Calculated properties

* Ge2N2S (space group Cmc2_1): HSE06 hybrid DFT volume 15.8 Å³/atom
* NaMgFeF6 (space group Pmma): r2SCAN+U volume 12.5 Å³/atom
* Sc3Ni2Cu5Zn4 (space group R-3m): r2SCAN meta-GGA volume 13.9 Å³/atom
* Cs2Na2PdSn4 (space group C2/c): GGA-PBE volume 38.8 Å³/atom